[r2SCAN meta-GGA] PbNiY [Pnma, #62]: computed band gap = 0.00 eV
[r2SCAN+rVV10] RuNa2ONCl5 [Pmn21, #31]: average volume per atom = 21.6 Å³/atom